r2SCAN, for the best-conducting or the mean polarisation run on La4B2N5 (space group C2/m) finished: photon energy at which the imaginary part of the interband dielectric function reaches 1 (highest-conductivity polarization or polarization average) = 0.92 eV, lowest plasmon energy ħω_p (highest-conductivity or averaged polarization) = 0.88 eV
r2SCAN, for the best-conducting or the mean polarisation run on Sc2HCl2 (space group C2/m) finished: photon energy at which the imaginary part of the interband dielectric function reaches 1 (highest-conductivity polarization or polarization average) = 0.85 eV, lowest plasmon energy ħω_p (highest-conductivity or averaged polarization) = 0.52 eV
r2SCAN, for the best-conducting or the mean polarisation run on MgCu4Sn (space group F-43m) finished: photon energy at which the imaginary part of the interband dielectric function reaches 1 (highest-conductivity polarization or polarization average) = 0.61 eV
r2SCAN, for the best-conducting or the mean polarisation run on Ca2ScO3 (space group P-3m1) finished: photon energy at which the imaginary part of the interband dielectric function reaches 1 (highest-conductivity polarization or polarization average) = 0.93 eV, lowest plasmon energy ħω_p (highest-conductivity or averaged polarization) = 2.46 eV
r2SCAN+rVV10, for the best-conducting or the mean polarisation run on Bi4InTe7 (space group P-3m1) finished: photon energy at which the imaginary part of the interband dielectric function reaches 1 (highest-conductivity polarization or polarization average) = 0.65 eV
r2SCAN, for the best-conducting or the mean polarisation run on Sb3SiSe6 (space group R3), wavelength: 1400, thickness: 10 finished: photon energy at which the imaginary part of the interband dielectric function reaches 1 (highest-conductivity polarization or polarization average) = 0.69 eV